With r2SCAN, we obtain for a substitutional B impurity at the Si site (site 3 of 4) in ordered Ge0.2Si0.8 (#166) (1 of 32 replaced) a substitution energy of 1.01 eV.